DFT results

Q: What does r2SCAN give for calcium silicide (CaSi3) [I4/mmm]?
A: The plasma energy ħω_p along a is 5.2 eV and the c-axis plasma frequency is 2.9 eV.